Simulation summary

compound	space group	system	theory	remark	vertical PL energy, conduction band electron captured by the defect at q = -2 [eV]	vertical photoionization energy for hole emission from charge state -2 [eV]
HfO2	Pca21	vacancy of Hf, net spin 0 μB at charge -2 and 1 μB at charge -3, in a metastable form at charge -2	DD-r2SCAN	a lower electronic state was found; one charge is never the lowest (negative U); such values missed their lab check	0.20	6.67